Compound	Space group	Case	Method	Remark	Result
cubic NaBaHfNbO6	F-43m	Ta-on-Nb substitution, 1 in 4	HSE06@PBE	-	calculated maximum gap around the Fermi energy 4.381 eV; calculated energy gap between occupied and unoccupied states 4.381 eV
tetragonal YZrAs	I4/mmm	(100) surface, 6.1 Å film	DFT-HSE06	-	DOS near EF (about ±0.2 eV) 0.887 states/eV per atom
orthorhombic MgLa2Zn4In3	C222	-	DFT (LDA)	-	DOS near EF (about ±0.4 eV) 0.414 states/eV per atom
FeTa2S6	C2/m	sheet, 1 layer	DFT-HSE06	doubtful	electron affinity (EA) 5.62 eV
orthorhombic In3AlP2Sb2	Amm2	-	AM05	-	calculated energy gap between occupied and unoccupied states 0.062 eV
rhombohedral In5P3As2	R-3m	-	DFT-PBEsol	-	formation energy per atom -0.04 eV/atom
monoclinic InAl4P5	Cm	Se-on-P substitution (site 2 of 5), 6.67% Se	DFT-HSE06	-	calculated maximum gap around the Fermi energy 2.150 eV; calculated energy gap between occupied and unoccupied states 0.000 eV
trigonal MgCdZn4S6	P3m1	neutral Mg antisite on the Zn site (site 3 of 4), 36-atom cell, from the pure elements	vdW-DF2	doubtful: it includes the strain energy of another functional's geometry	defect formation energy -1.22 eV
tetragonal Ca2Pt3PdAl4	P-4m2	Au-on-Pt substitution (4-fold site), 1 in 12	HSE12	-	DOS near EF (about ±0.4 eV) 0.363 states/eV per atom
β-molybdenum digermanide	I4/mmm	Pb-on-Ge substitution, 1 in 18	DFT-HSE06	doubtful: the average over energy may be far from the value at the Fermi level itself, and can even change the other way	DOS near EF (about ±0.4 eV) 0.122 states/eV per atom
CaLaAl2Si2	P-3m1	Na substituting for Ca, 1 in 4	OFR2	-	energy of substitution 1.51 eV
trigonal Cd3Hg3S4Te2	P3m1	As-on-Te substitution (site 1 of 2), 1 in 6	TM	doubtful: it includes the strain energy of another functional's geometry	energy of substitution 0.70 eV
hexagonal SrAl2P2	P63/mmc	neutral P vacancy, 40-atom cell, from the pure elements	AM05	doubtful: it includes the strain energy of another functional's geometry	defect formation energy 3.40 eV
SrAgBi	F-43m	(110) surface, 5.0 Å film	TM	-	E_vac − E_VBM 3.38 eV
Al2PAs	C222	Te substituting for As (site 1 of 2), 1 in 12	DFT-r2SCAN	-	lattice parameter along the a axis 5.598 Å; b 16.73 Å; c lattice constant 5.596 Å; ⟨d⟩ from the doped site to its 4 NNs 2.684 Å; change in cell volume per atom 0.736 %
CsCl-type LuCd	Pm-3m	(110) surface, 15.3 Å film	DFT-r2SCAN	-	DOS near EF (about ±0.2 eV) 0.862 states/eV per atom